Simulation summary

Task: estimate the RPBE + transition-state theory with r2SCAN vibrations result for Hf1 Si2 in #63 (0.2 at.% excess Hf) (remark: the same calculation in r2SCAN missed its lab check on diffusion in compounds; a lower path may exist).
Answer: activation energy for net-transport (not tracer) diffusion of Hf along the b axis at 300 °C 3.38 eV, log₁₀ of the b-axis Hf diffusivity for net mass transport (not the tracer diffusivity) in cm²/s at 100 °C -51.9, log₁₀ of the b-axis Hf diffusivity for net mass transport (not the tracer diffusivity) in cm²/s at 300 °C -36.0 and log₁₀ of the b-axis Hf diffusivity for net mass transport (not the tracer diffusivity) in cm²/s at 400 °C -31.5